[r2SCAN+rVV10] a free-standing (001) film of 6 cation layers cut from polar orthorhombic (Pca21) ZrO2, polar axis c, 1×2 cell, with 2 × (OH⁻ added on the positive face and H⁺ added on the negative face), doped with 1 Sr for Zr and 1 O vacancy per 53 Å² cell, dopants in the middle layers (remark: not checked against measurements): solution energy (taking up rock-salt SrO and giving off monoclinic ZrO2) = 0.189 eV per Sr